First-principles data

CaLa2AgAl3Ge2 (space group Amm2, no. 38)
functional: PET-OMat-S (machine-learned potential)
formation energy: -0.6 eV per atom

cubic Na3Sb (space group Fm-3m), +0.75% biaxial strain in the (001) plane
functional: r2SCAN
energy relative to the unstrained cell: -0.005 meV/atom
mean in-plane stress, positive in tension: 0.065 GPa

NiGaF6 (space group R-3, no. 148)
functional: CHGNet 0.3.0 (machine-learned potential)
volume: 12 Å³ per atom

Mo2Pt2Se7Te (space group P3m1, no. 156), lattice parameters set to Zr2Pt2Se7Te values
functional: r²SCAN+rVV10
lowest optical phonon at the zone centre (negative if imaginary): 10.83 cm⁻¹

SnSi3 (space group Cmcm), -1.5% biaxial strain in the (100) plane
functional: r2SCAN
volume: 23 Å³ per atom

HfScCu (space group P4/nmm, no. 129), lattice parameters set to HfTiCu values
functional: r2SCAN
remark: doubtful: two programs disagree under PBEsol
magnetic moment: 0.2 μB per atom

delta-Al3Ni2, uniaxially strained by -1% along [11-20]
functional: MEAM (force field)
energy relative to the unstrained cell: 0.714 meV/atom
uniaxial stress, positive in tension: -1.628 GPa

MoAu3Zn2 (space group P4/mmm, no. 123), lattice parameters set to MoRh3Zn2 values
functional: LDA
density of states within about 0.2 eV of the Fermi level: 0.411 states/eV per atom